DFT results

compound  space group  method  result
CaIn3Sn  Cmcm  r2SCAN  In 5s orbital occupancy per atom 1.3; DOS-weighted average of E − E_F over occupied In 5s states -4.89 eV; In 5p orbital occupancy per atom 1.9; DOS-weighted average of E − E_F over occupied In 5p states -3.31 eV; Sn 5s orbital occupancy per atom 1.5; DOS-weighted average of E − E_F over occupied Sn 5s states -7.13 eV
Cu3Au3Ga2  R32  r2SCAN  Cu 3d orbital occupancy per atom 9.8; DOS-weighted average of E − E_F over occupied Cu 3d states -2.72 eV; Au 5d orbital occupancy per atom 9.6; DOS-weighted average of E − E_F over occupied Au 5d states -5.06 eV; Ga 4s orbital occupancy per atom 1.4; DOS-weighted average of E − E_F over occupied Ga 4s states -6.66 eV
Sr2PdZnGa2  Ibam  r2SCAN  Ga 4p orbital occupancy per atom 3.0; DOS-weighted average of E − E_F over occupied Ga 4p states -1.85 eV
Nb2VGe6  C222  r2SCAN  Ge 4p orbital occupancy per atom 2.6; DOS-weighted average of E − E_F over occupied Ge 4p states -4.09 eV
AuBaGa11  C2/m  r2SCAN  Ba 5p orbital occupancy per atom 5.9; DOS-weighted average of E − E_F over occupied Ba 5p states -13.80 eV; Au 5d orbital occupancy per atom 9.5; DOS-weighted average of E − E_F over occupied Au 5d states -5.62 eV; Ga 4s orbital occupancy per atom 1.2; DOS-weighted average of E − E_F over occupied Ga 4s states -5.59 eV
Au6InMn2  C2/m  r2SCAN  In 5p orbital occupancy per atom 2.6; DOS-weighted average of E − E_F over occupied In 5p states -4.04 eV
Bi2Na3PSr3  P-62m  r²SCAN+rVV10  Bi 6s orbital occupancy per atom 1.8; Bi 6s-band center vs. VBM (occupied states) -9.74 eV; Bi 6p orbital occupancy per atom 4.9; Bi 6p-band center vs. VBM (occupied states) -1.15 eV; P 3p orbital occupancy per atom 4.8; P 3p-band center vs. VBM (occupied states) -1.32 eV
Cl3I4Nb3S  P3m1  r²SCAN+rVV10  Cl 3p orbital occupancy per atom 5.2; Cl 3p-band center vs. VBM (occupied states) -4.65 eV
TiNi4Zn  F-43m  r2SCAN  Ti 3d orbital occupancy per atom 3.0; DOS-weighted average of E − E_F over occupied Ti 3d states -2.43 eV; Ni 3d orbital occupancy per atom 8.9; DOS-weighted average of E − E_F over occupied Ni 3d states -2.30 eV; Zn 3d orbital occupancy per atom 10; DOS-weighted average of E − E_F over occupied Zn 3d states -7.50 eV
Ga6In12Mg  R-3  r2SCAN  In 5s orbital occupancy per atom 1.2; DOS-weighted average of E − E_F over occupied In 5s states -4.87 eV; In 5p orbital occupancy per atom 1.8; DOS-weighted average of E − E_F over occupied In 5p states -3.50 eV; Ga 4s orbital occupancy per atom 1.2; DOS-weighted average of E − E_F over occupied Ga 4s states -5.76 eV
Tl2Ba2CuO6  I4/mmm  r²SCAN+U  Cu 3d orbital occupancy per atom 9.2; Cu 3d-band center vs. VBM (occupied states) -3.95 eV; O 2p orbital occupancy per atom 5.0; O 2p-band center vs. VBM (occupied states) -3.15 eV
Ba2MnTiO6  Fm-3m  r²SCAN+U  Ba 5p orbital occupancy per atom 5.9; Ba 5p-band center vs. VBM (occupied states) -9.78 eV; Mn 3d orbital occupancy per atom 4.8; Mn 3d-band center vs. VBM (occupied states) -4.01 eV; Ti 3d orbital occupancy per atom 2.0; Ti 3d-band center vs. VBM (occupied states) -2.98 eV
Li6MgBr2Cl6  Fm-3m  r2SCAN  Br 4p orbital occupancy per atom 5.7; Br 4p-band center vs. VBM (occupied states) -1.07 eV; Cl 3p orbital occupancy per atom 5.8; Cl 3p-band center vs. VBM (occupied states) -1.33 eV
Bi2GeTe4  R-3m  r²SCAN+rVV10  Bi 6s orbital occupancy per atom 2.0; Bi 6s-band center vs. VBM (occupied states) -10.93 eV; Bi 6p orbital occupancy per atom 2.6; Ge 4s orbital occupancy per atom 1.9; Ge 4s-band center vs. VBM (occupied states) -7.18 eV; Ge 4p orbital occupancy per atom 2.1
BaO6OsTe  P312  r2SCAN  Te 5p orbital occupancy per atom 1.3; Te 5p-band center vs. VBM (occupied states) -7.65 eV; O 2p orbital occupancy per atom 4.9; O 2p-band center vs. VBM (occupied states) -4.97 eV
Ni8Rh2Ge  C2/m  r2SCAN  Ge 4p orbital occupancy per atom 3.2; DOS-weighted average of E − E_F over occupied Ge 4p states -4.98 eV
PdSc3Si2  Pnma  r2SCAN  Sc 3d orbital occupancy per atom 1.8; DOS-weighted average of E − E_F over occupied Sc 3d states -1.92 eV; Pd 4d orbital occupancy per atom 9.2; DOS-weighted average of E − E_F over occupied Pd 4d states -4.19 eV; Si 3p orbital occupancy per atom 3.4; DOS-weighted average of E − E_F over occupied Si 3p states -2.51 eV
GeInPb2S5  Cmc21  r2SCAN  Ge 4s orbital occupancy per atom 1.4; DOS-weighted average of E − E_F over occupied Ge 4s states -9.74 eV; Ge 4p orbital occupancy per atom 2.1; S 3p orbital occupancy per atom 4.6; DOS-weighted average of E − E_F over occupied S 3p states -4.04 eV
Ti6Co5Cu  Immm  r2SCAN  Ti 3d orbital occupancy per atom 3.0; DOS-weighted average of E − E_F over occupied Ti 3d states -2.26 eV; Co 3d orbital occupancy per atom 7.8; DOS-weighted average of E − E_F over occupied Co 3d states -2.68 eV; Cu 3d orbital occupancy per atom 9.6; DOS-weighted average of E − E_F over occupied Cu 3d states -3.71 eV
B4Nb3Ru10Zr3  Amm2  r2SCAN  B 2p orbital occupancy per atom 2.4; DOS-weighted average of E − E_F over occupied B 2p states -4.23 eV
CuGaZn3  Cmcm  r2SCAN  Ga 4p orbital occupancy per atom 3.3; DOS-weighted average of E − E_F over occupied Ga 4p states -3.94 eV
LaY2Al2  P4/mbm  r2SCAN  La 5d orbital occupancy per atom 2.4; DOS-weighted average of E − E_F over occupied La 5d states -1.00 eV; La 4f orbital occupancy per atom 0.1; DOS-weighted average of E − E_F over occupied La 4f states -0.63 eV; Y 4d orbital occupancy per atom 2.0; DOS-weighted average of E − E_F over occupied Y 4d states -1.28 eV
F6NaRb5  C2/m  r2SCAN  Rb 4p orbital occupancy per atom 6.0; Rb 4p-band center vs. VBM (occupied states) -7.39 eV; F 2p orbital occupancy per atom 5.8; F 2p-band center vs. VBM (occupied states) -0.35 eV
CuGaCrO4  C2221  r²SCAN+U  Cr 3d orbital occupancy per atom 4.1; Cr 3d-band center vs. VBM (occupied states) -2.23 eV; O 2p orbital occupancy per atom 5.0; O 2p-band center vs. VBM (occupied states) -3.59 eV
CmFeC2  Amm2  r2SCAN  number of electrons in occupied 6d states per curium atom 2.1; mean energy of the occupied curium 6d states measured from E_F -3.75 eV; number of electrons in occupied 5f states per curium atom 7.1; mean energy of the occupied curium 5f states measured from E_F -3.23 eV; Fe 3d orbital occupancy per atom 6.6; DOS-weighted average of E − E_F over occupied Fe 3d states -2.65 eV
Ga2IrSc8  C2/m  r2SCAN  Sc 3d orbital occupancy per atom 1.8; DOS-weighted average of E − E_F over occupied Sc 3d states -1.47 eV; Ir 5d orbital occupancy per atom 8.0; DOS-weighted average of E − E_F over occupied Ir 5d states -3.18 eV; Ga 4s orbital occupancy per atom 1.3; DOS-weighted average of E − E_F over occupied Ga 4s states -6.63 eV
Sc6Fe2Ge  Immm  r2SCAN  Ge 4p orbital occupancy per atom 3.5; DOS-weighted average of E − E_F over occupied Ge 4p states -2.61 eV
Br6CsGaNp  P312  r²SCAN+U  Cs 5p orbital occupancy per atom 6.0; Cs 5p-band center vs. VBM (occupied states) -7.50 eV; Ga 4s orbital occupancy per atom 1.9; Ga 4s-band center vs. VBM (occupied states) -2.65 eV; Ga 4p orbital occupancy per atom 0.9; Np 6d orbital occupancy per atom 2.2
Ni8Pt2Sb  C2/m  r2SCAN  Ni 3d orbital occupancy per atom 8.8; DOS-weighted average of E − E_F over occupied Ni 3d states -2.00 eV; Pt 5d orbital occupancy per atom 9.0; DOS-weighted average of E − E_F over occupied Pt 5d states -3.91 eV; Sb 5s orbital occupancy per atom 1.6; DOS-weighted average of E − E_F over occupied Sb 5s states -11.14 eV
Ag2La2Pd  Amm2  r2SCAN  La 5d orbital occupancy per atom 2.2; DOS-weighted average of E − E_F over occupied La 5d states -2.02 eV; La 4f orbital occupancy per atom 0.2; DOS-weighted average of E − E_F over occupied La 4f states -2.04 eV; Pd 4d orbital occupancy per atom 9.3; DOS-weighted average of E − E_F over occupied Pd 4d states -3.12 eV
Al3EuO8Pb2  Pn-3m  r2SCAN  Pb 6s orbital occupancy per atom 1.8; Pb 6s-band center vs. VBM (occupied states) -5.66 eV; Pb 6p orbital occupancy per atom 0.9; Pb 6p-band center vs. VBM (occupied states) -2.52 eV; Eu 5d orbital occupancy per atom 1.1; Eu 5d-band center vs. VBM (occupied states) -2.74 eV
CaLaCu2O5  P4/mmm  r2SCAN  O 2p orbital occupancy per atom 5.1; DOS-weighted average of E − E_F over occupied O 2p states -3.17 eV